Crystal  Space group  Theory  Result  experiment
ordered Cs0.5Rb0.5CO2  P21/c  r2SCAN+rVV10  ρ 3.66 g/cc; E_hull (compound itself excluded from the hull) 32 meV atom⁻¹; cohesion energy 5.26 eV atom⁻¹  -
Hf8C3N2  C2/m  r²SCAN  ρ 12.88 g/cc; E_hull (compound itself excluded from the hull) 18 meV atom⁻¹; cohesion energy 7.61 eV atom⁻¹; electronic density of states at the Fermi level N(E_F) 0.37 per eV per atom  -
Al3Pd  Cmcm  GGA-PBEsol  ρ 4.94 g/cc; E_hull (compound itself excluded from the hull) 35 meV atom⁻¹; electronic density of states at the Fermi level N(E_F) 0.30 per eV per atom  Al3Pd (phase not stated): density 4.583 g/cm³ (X-ray)
PtCo4Ge  Amm2  r²SCAN  ρ 11.50 g/cc; cohesion energy 4.76 eV atom⁻¹; electronic density of states at the Fermi level N(E_F) 0.844 per eV per atom  -
Al9Ru16Ta7  Fm-3m  r²SCAN  ρ 11.29 g/cc; E_hull (compound itself excluded from the hull) 9 meV atom⁻¹; cohesion energy 6.71 eV atom⁻¹; electronic density of states at the Fermi level N(E_F) 0.34 per eV per atom  -
AlSiCN  Pmn21  r²SCAN  ρ 3.24 g/cc; E_hull (compound itself excluded from the hull) 26 meV atom⁻¹; cohesion energy 6.10 eV atom⁻¹  -
ScBaN3  Cmme  r2SCAN+rVV10  ρ 4.79 g/cc; E_hull (compound itself excluded from the hull) 295 meV atom⁻¹; cohesion energy 5.23 eV atom⁻¹  -
TeF6  R-3  r2SCAN+rVV10  ρ 4.17 g/cc; cohesion energy 3.34 eV atom⁻¹  TeF6 (phase not stated): density 4.006 g/cm³ (82 K)
Ti2NbAu2  I4/mmm  optB86b-vdW  ρ 11.41 g/cc; electronic density of states at the Fermi level N(E_F) 1.16 per eV per atom  -
Rb2CaHgF6  P21/c  r²SCAN  ρ 4.88 g/cc; E_hull (compound itself excluded from the hull) 2 meV atom⁻¹; cohesion energy 3.88 eV atom⁻¹  -
Lu3ScO6  R-3  r²SCAN  ρ 8.27 g/cc; E_hull (compound itself excluded from the hull) -1 meV atom⁻¹; cohesion energy 7.27 eV atom⁻¹  -
Sc2BaTe4  Pnma  r2SCAN+rVV10  ρ 5.49 g/cc; E_hull (compound itself excluded from the hull) -32 meV atom⁻¹; cohesion energy 4.62 eV atom⁻¹  -
AgSm2CsSe4  Cmcm  r²SCAN  ρ 5.99 g/cc; E_hull (compound itself excluded from the hull) 19 meV atom⁻¹  -
BiSn2Zr2Y3  Cmcm  r²SCAN  ρ 7.12 g/cc; E_hull (compound itself excluded from the hull) 44 meV atom⁻¹; cohesion energy 4.84 eV atom⁻¹; electronic density of states at the Fermi level N(E_F) 0.74 per eV per atom  -
BaCa2O6  C2/c  r²SCAN  ρ 4.14 g/cc; cohesion energy 4.67 eV atom⁻¹  -
Ga2AgTe4  R-3m  r2SCAN+rVV10  ρ 5.94 g/cc; E_hull (compound itself excluded from the hull) 69 meV atom⁻¹; cohesion energy 2.97 eV atom⁻¹; electronic density of states at the Fermi level N(E_F) 0.26 per eV per atom  -
AlBeSiAs3  C2  r²SCAN  ρ 3.94 g/cc; E_hull (compound itself excluded from the hull) 32 meV atom⁻¹; cohesion energy 3.82 eV atom⁻¹  -
Zn2SbBr2  P21  r²SCAN  ρ 4.98 g/cc; E_hull (compound itself excluded from the hull) 20 meV atom⁻¹; cohesion energy 2.27 eV atom⁻¹  -
SnLa3O2  I4/mmm  r2SCAN+rVV10  ρ 6.69 g/cc; E_hull (compound itself excluded from the hull) 14 meV atom⁻¹; cohesion energy 6.09 eV atom⁻¹; electronic density of states at the Fermi level N(E_F) 0.35 per eV per atom  -
ScCsSe2  P63/mmc  r2SCAN+rVV10  ρ 4.86 g/cc; cohesion energy 4.47 eV atom⁻¹  -
Sc7In2B10Bi  P3m1  r²SCAN  ρ 5.26 g/cc; E_hull (compound itself excluded from the hull) 97 meV atom⁻¹; cohesion energy 5.59 eV atom⁻¹; electronic density of states at the Fermi level N(E_F) 0.45 per eV per atom  -
Bi2Po3  C2/m  r2SCAN+D4  ρ 9.23 g/cc; E_hull (compound itself excluded from the hull) 22 meV atom⁻¹  -
L21 Ni2MgSb  -  r²SCAN  ρ 7.67 g/cc; E_hull (compound itself excluded from the hull) 130 meV atom⁻¹; cohesion energy 3.58 eV atom⁻¹; electronic density of states at the Fermi level N(E_F) 0.39 per eV per atom  -
NdCsTe2  P63/mmc  vdW-DF-cx  ρ 5.44 g/cc; E_hull (compound itself excluded from the hull) 29 meV atom⁻¹  -